Calculated properties

At the one-shot HSE06 on r²SCAN+rVV10 orbitals and geometries level, a free-standing (110) slab of monoclinic (P21/c) Hf₀.₅Zr₀.₅O₂ with 8 cation layers (Hf and Zr in alternate planes, 2×1 cell, bare) (remark: not checked against measurements; the k-mesh can miss a band edge) shows an electron affinity from the bulk band edge for the surface with the higher vacuum level of 1.38 eV and an EA (bulk band edge, lower-vacuum-level surface) of 1.34 eV.
According to one-shot HSE06 on r²SCAN+rVV10 orbitals and geometries, a freestanding (001)-oriented ZrO₂ thin film 6 cation layers thick, cut from the ferroelectric orthorhombic Pca2_1 phase (polar axis c, 1×2 cell, with 1 × (F⁻ added on the positive face and O replaced by F on the negative face) per 53 Å² cell) (remark: not checked against measurements; the k-mesh can miss a band edge) has an electron affinity (EA) based on the bulk conduction band edge, on the face with positive polarisation charge of 3.37 eV and an electron affinity χ of the negatively poled surface, referenced to the bulk conduction band minimum of 2.91 eV.
According to HSE06 on r²SCAN+rVV10 geometries, a freestanding HfO₂ membrane with (110) faces and 6 cation layers, derived from the tetragonal P42/nmc polymorph (indexed on a 3.6 × 3.6 × 5.2 Å cell, with 2 H2O taken up on each face per 26 Å² cell) (remark: not checked against measurements; it may have no barrier to the lower form; sensitive to the arrangement of H; only metastable; the k-mesh can miss a band edge) has an electron affinity from the bulk CBM, averaged over both surfaces of 0.41 eV.